{"formula": "CaInY2", "sg": "P4/mmm, #123", "xc": "r2SCAN", "reflectance (λ = 450 nm) [%]": 43, "reflectance (λ = 550 nm) [%]": 46, "reflectance (λ = 633 nm) [%]": 58, "reflectance (λ = 650 nm) [%]": 60}
{"formula": "Cl3O8Rb3S2Sn2", "sg": "C2/m, #12", "xc": "HSE06", "calculated minimum direct band gap [eV]": 4.29, "calculated band gap with SOC [eV]": 3.86, "calculated direct gap E_g,dir with spin-orbit coupling included [eV]": 4.26}
{"formula": "Li3Ce2NpSe6", "sg": "C2/m", "xc": "r2SCAN shifted to the HSE06 gap", "zero-frequency electronic refractive index": 2.42, "ε_inf": 5.86, "n(589 nm)": 2.64, "birefringence Δn at long wavelengths": 0.187, "birefringence (λ = 589 nm)": 0.341, "direct absorption onset at α = 1 μm⁻¹ [eV]": 2.19}
{"formula": "tetragonal NbRu", "xc": "r2SCAN", "net magnetization [μB/atom]": 0.21}
{"formula": "Ag2LiPSe4", "sg": "I-4, #82", "xc": "r2SCAN shifted to the HSE06 gap", "zero-frequency electronic refractive index": 2.58, "ε_inf": 6.66, "n(589 nm)": 2.97, "birefringence Δn at long wavelengths": 0.050, "birefringence (λ = 589 nm)": 0.002, "direct absorption onset at α = 1 μm⁻¹ [eV]": 2.22}
{"formula": "PtS2Cl6", "sg": "P-1", "xc": "r2SCAN+rVV10", "binding energy per atom relative to free atoms (SOC included) [eV/atom]": 2.60}
{"formula": "Cs3PuSc2Te6", "sg": "C2/m, #12", "xc": "r2SCAN+rVV10 shifted to the HSE06 gap", "calculated absorption edge offset above E_g [eV]": 0.34, "direct absorption onset at α = 10 μm⁻¹ [eV]": 2.59, "direct absorption coefficient at 589 nm [per μm]": 2.0, "ideal PCE at 0.5 μm absorber thickness (direct transitions only) [%]": 16.8}
{"formula": "BaCaSn3", "sg": "Cmce, #64", "xc": "r2SCAN", "remark": "metallic, and in good metals electrons carry most of the heat", "Pugh's ductility index (B/G)": 1.58, "longitudinal wave velocity [km s⁻¹]": 3.41, "shear-wave speed c_s [km s⁻¹]": 2.00, "Debye sound velocity v_D [km s⁻¹]": 2.22, "Debye temperature (Θ_D) [K]": 205, "κ_ph,min [W/(m K)]": 0.40}